[PBEsol] BaCu2AgIn (I4mm) (remark: doubtful: the cell and its end members may not have kept one structure): mixing enthalpy with respect to I4mm BaAg3In and I4mm BaCu3In = 1.701 meV per atom